First-principles data

combined attack of H3PO4(aq) and H3O⁺(aq) that cleaves the Si–N bond in silicon nitride modeled as the cluster Si(NH2)2(OH)-NH2, 3 further explicit waters, etchant at 1 mol/L, its parts already together, associative path | PBE0-D3(BJ)/SMD//B3LYP-D4 (remark: this method missed its lab check) | ΔG(separated reactants → adduct Int4) at 25 °C -141.7 kJ/mol | ΔG(TS5, Si-N breaking) at 25 °C relative to separated reactants -96.2 kJ/mol | product-complex free energy at 25 °C, referenced to the free reactants -179.0 kJ/mol